Calculated properties

At the SevenNet-0+D3(BJ) (machine-learned potential) level, the gold tin bromide Au2SnBr6 in R-3, no. 148 (at 4 GPa) (remark: without LO-TO splitting) shows an ω_max(Γ) of 208 cm⁻¹.
At the PET-OMAD-S+D3(BJ) (machine-learned potential) level, RuIn3 in P42/mnm (-1% biaxial strain in the (110) plane) (remark: without LO-TO splitting) shows an ω_max(Γ) of 275 cm⁻¹.